DFT results

r2SCAN meta-GGA run on Fr₂ZnF₅ (No. 123), +2% strain along [110], no Poisson relaxation (remark: without LO-TO splitting) finished: ω_max(Γ) = 471 1/cm
GGA-PBEsol run on NbRuAl (Cmcm) finished: frequency of the lowest Γ-point optical mode (negative values denote imaginary frequencies) = 98.57 1/cm, λ_ep = 0.724, electronic MFP λ_e (T = 300 K) = 4.060 nm
DFT-LDA run on Ti₂WPd (No. 71) finished: calculated band gap = 0.0 eV
r2SCAN meta-GGA run on Ag₂Zn₂AlGaS₆ (No. 1) finished: hole effective mass m_h* harmonically averaged over directions = 1.190 mₑ
PET-OMAD-S (machine-learned potential) run on HfPdGe (No. 62) finished: B_0 = 154 GPa
GGA-PBEsol run on Hf6N2O (P-31m) finished: elastic stiffness coefficient c33 = 364.4 GPa, elastic stiffness coefficient c44 = 100.7 GPa, Poisson's ratio (Hill) = 0.251, polycrystalline longitudinal elastic wave velocity v_l = 5.022 km s⁻¹, aggregate shear-wave velocity V_S = 2.895 km s⁻¹, elastic Debye temperature θ_D = 386.6 K
GGA-PBEsol run on PbZnSnTe₃ (No. 44) finished: average DOS within approximately ±0.2 eV of the Fermi level = 0.213 states/eV per atom
r2SCAN meta-GGA run on BaCu₂AlS₄ (No. 121) (remark: doubtful) finished: basal-plane resistivity due to electron-phonon scattering at 300 K = 107.1 micro-ohm cm, phonon contribution to the c-axis resistivity at 300 K = 216.7 micro-ohm cm, λ_ep = 0.613, electronic MFP λ_e (T = 300 K) = 2.946 nm
AFQMC run on SrMgS₂ (No. 123) finished: cohesive energy = 4.214 eV per atom
GGA-PBEsol run on bcc Ta, uniaxially strained by +2% along [001] finished: calculated band gap = 0.0 eV [measured: unstrained Ta (Im-3m): band gap 0 eV (a metal, no gap)]
v2-sregTM run on WNb₂Rh₃ (No. 123) finished: average DOS within approximately ±0.2 eV of the Fermi level = 0.780 states/eV per atom
r2SCAN meta-GGA run on Na2InLaIBr5 (P1) (remark: without LO-TO splitting) finished: ω_max(Γ) = 161 1/cm